formula	case	method	remark	lower-bound log10 uptake selectivity (rate on H-terminated Si over rate on SiO2) at 150 °C	lower-bound log10 uptake selectivity (rate on H-terminated Si over rate on SiO2) at 250 °C	lower-bound log10 uptake selectivity (rate on H-terminated Si over rate on SiO2) at 350 °C	upper-bound log10 relative uptake rate on H-passivated Si with respect to SiO2 at 150 °C	upper-bound log10 relative uptake rate on H-passivated Si with respect to SiO2 at 250 °C	upper-bound log10 relative uptake rate on H-passivated Si with respect to SiO2 at 350 °C
Si(100)-(2×1), with one H on each dimer atom versus amorphous SiO2 with 4.1 OH per nm²	initial uptake of dichlorobis(cyclopentadienyl)hafnium with no inhibitor, precursor at 10 Pa	transition-state theory on optB88-vdW//r2SCAN+rVV10 (no better than guessing on published processes)	r2SCAN+rVV10 missed its lab check on sticking probabilities; first steps on ideal surfaces, not a film's selectivity; one patch of a glass that a learned potential made; the limits are for a further step that takes 1 s or no time; the reference surface relaxed to a lower form; the slab has a lower form; this approach missed its lab check on selectivity; uptake on SiO2 may be too low	-22.4	-17.0	-14.0	-12.0	-9.4	-7.6